DFT results

Ti2ZnGe [P4/mmm] by PET-MAD-S 1.6 (machine-learned potential) → compression modulus 123 GPa
Ta5W [P4/mmm] by r²SCAN → lowest zone-center optical phonon frequency (negative if imaginary) 55.46 cm^-1
CuCNSe [R3m] by r²SCAN → conduction-band effective mass 0.55 m_0
Hg6SSe2Te3 [P3m1] by r²SCAN (remark: without LO-TO splitting) → maximum zone-center phonon frequency (no LO-TO splitting) 238 cm^-1
LiScS2 [P-3m1] by rev-vdW-DF2 → V/N 17.8 Å3/atom
Lu2CuO4 [Cmce] by DFT-LDA → density of states within about 0.4 eV of the Fermi energy 0.160 states/eV per atom
δ-WN, +2% biaxial strain in the (10-10) plane, other dimensions held by GGA-PBEsol → lowest zone-center optical phonon frequency (negative if imaginary) 414.7 cm^-1
AuGaTe2 [I-42d], +3.6% uniaxial strain along [110], other dimensions held by GGA-PBEsol → average nearest-neighbor distance 2.686 angstrom, minimum first-shell coordination distance d_min of Ga 2.674 angstrom, longest Ga–neighbour distance in the first coordination sphere 2.700 angstrom
MoPt [P-6m2] by r²SCAN → density of states within about 0.2 eV of the Fermi energy 0.727 states/eV per atom, average band velocity magnitude at E_F 5.894 10⁵ m/s, direction-averaged Drude plasma frequency 7.065 eV, in-plane Drude plasma frequency 7.276 eV, unscreened plasma frequency along c 6.623 eV, directionally averaged resistivity–mean free path product 6.490 10⁻¹⁶ Ω m²
Na2BrCl [P4/nmm], 4 + 4 superlattice by r²SCAN → computed energy band gap 5.23 eV
AgCuAl [P-3m1] by EAM (force field) → V/N 15.6 Å3/atom
Ag2ZnPbTe4 [I-42m] by r2SCAN+rVV10 → density of states within about 0.2 eV of the Fermi energy 0.314 states/eV per atom
V3Al [Pm-3n], -0.75% uniaxial strain along [110] by r²SCAN → density of states within about 0.2 eV of the Fermi energy 1.479 states/eV per atom, largest local magnetic moment (spin contribution) 0.000 μ_B, E_strain 5.989 meV atom⁻¹, uniaxial normal stress (compression negative) 0.414 GPa
ordered CuAl0.5In0.5Se2 [I-4] by optB88-vdW → computed minimum direct band gap 0.252 eV
Ti4RuAg [P4/mmm] by optPBE-vdW → heat of formation -0.29 eV atom⁻¹
Ag2B [P6_3/mmc] by SCAN → density of states within about 0.2 eV of the Fermi energy 0.334 states/eV per atom
orthorhombic Cu3Ge, -0.5% uniaxial strain along [001] by r2SCAN+D3(BJ)-ATM → V/N 12.2 Å3/atom
W2Si3C5 [R3m] by rev-vdW-DF2 (remark: doubtful: it includes the strain energy of another functional's geometry) → heat of formation 0.10 eV atom⁻¹
AgSbAsF12 [P1] by r2SCAN+D3(BJ) → V/N 13.6 Å3/atom
Ca2IrSi [Amm2] by PET-OMAD-S (machine-learned potential) (remark: without LO-TO splitting) → maximum zone-center phonon frequency (no LO-TO splitting) 403 cm^-1
Mg3NSb [Pm-3m] by PET-OMAD-S (machine-learned potential) → heat of formation -0.69 eV atom⁻¹
ordered LaInTe0.5Se1.5 [Pm] by r²SCAN → V/N 27.9 Å3/atom
TaRuPt4 [F-43m], on the lattice of TaRuNi4 by r²SCAN → computed energy band gap 0.00 eV
RuRh2Ag [P4/mmm] by MACE-MPA-0 (machine-learned potential) → Hill shear modulus 86.40 GPa, VRH Young's modulus 224.2 GPa, C11 369.3 GPa, C12 77.66 GPa, C13 133.1 GPa, C33 245.5 GPa